Calculated properties

Within transition-state theory on ωB97M-V//r²SCAN+rVV10, the reaction O-H* + LaCp3 → O-La(C5H5)2* + CpH (LaCp3 = tris(cyclopentadienyl)lanthanum) at a full inhibitor layer of (dimethylamino)trimethylsilane (bound by SiMe3(NMe2) + H* → SiC3H9* + C2H7N; 2.5 per nm²) on amorphous HfO2 with 6.7 OH/nm² (at a gas pressure of 10 Pa, in a 1.19 nm² simulation cell) (remark: not checked against measurements; one patch of a glass that a learned potential made; with estimated vibrations) is found to have a Arrhenius activation energy of the reaction from the adsorbed state (250 °C) of 2.06 eV, a log10 of the rate constant of the reaction from the adsorbed state in s⁻¹ (250 °C) of -8.3, a log10 of the reverse rate constant in s⁻¹ (250 °C) of 6.3 and a log10 of the reaction probability per collision (250 °C) of -14.4.

The reaction [C4H9O3P]H* + HfCl4 → [C4H9O3P]HfCl3* + HCl at a full inhibitor layer of butylphosphonic acid (bound by BuPO3H2 → PC4H10O3* + H*; 2.8 per nm²) on wurtzite-structure (B4) CoO(0001) with 5.7 bridging OH per nm², standing in for the native oxide of cobalt (at a gas pressure of 10 Pa, in a 1.40 nm² simulation cell) was studied in transition-state theory on optB88-vdW//r²SCAN+rVV10 (remark: not checked against measurements; from a constrained structure, not a true saddle; the rate leaves out the wait in a deeper state, so may be far too fast; the top is only an upper limit; the top may be a constrained point on the way into the layer; this method nearly closes the oxide's gap; with estimated vibrations), where its Arrhenius activation energy of the reaction from the adsorbed state (250 °C) equals 0.78 eV and its log10 of the reaction probability per collision (250 °C) equals 0.0.

(diisopropylamino)silane adsorbed on a full inhibitor layer of aniline (bound by aniline → C6H6N* + ½ H2; 2.7 per nm²) on clean tungsten (110) surface (A = 1.48 nm² per cell) was studied in r²SCAN+rVV10 (remark: not checked against measurements; the inhibitors move aside, over an unknown barrier), where its molecular adsorption energy (negative if bound) equals -1.81 eV.

The reaction HfCpCl3 → Hf(C5H5)Cl2* + Cl* (HfCpCl3 = trichloro(cyclopentadienyl)hafnium) at a full inhibitor layer of acetic acid (bound by AcOH → C2H3O2* + ½ H2; 6.7 per nm²) on clean copper (111) surface (A = 1.48 nm² per cell) was studied in r²SCAN+rVV10 (remark: an unconfirmed saddle; the inhibitors move aside, over an unknown barrier), where its reacting Hf-Cl distance at the transition state equals 3.17 Å, its reacting Hf-Cu distance at the transition state equals 3.54 Å and its reacting Cl-Cu distance at the transition state equals 2.89 Å.